When the Ti3WRu4(11-20) surface [R-3m] (6.5-Å-thick slab) is calculated with DFT-PBEsol, the density of states within about 0.2 eV of the Fermi level is 0.810 states/eV per atom. We ran DFT-PBEsol on Nb4Mn5Al [P4/mmm] and found that its density of states within about 0.2 eV of the Fermi level is 0.865 states/eV per atom, its spin polarisation near the Fermi level is -51.32 %, its shear modulus (Hill average) is 87.51 GPa, its Young's modulus (Hill average) is 231.8 GPa, its elastic constant C11 is 391.3 GPa and its elastic constant C12 is 134.0 GPa. We ran DFT-HSE06 on a slab model of the (110) surface of Sc2FePt (thickness ~11 Å, Co replacing the outermost Fe atoms) and found that its density of states within about 0.2 eV of the Fermi level is 0.450 states/eV per atom. When a two-dimensional structure of Cu2Sb2Se5 [C2/m] (1 ML) is calculated with r2SCAN+D3(BJ), the density of states within about 0.2 eV of the Fermi level is 0.526 states/eV per atom.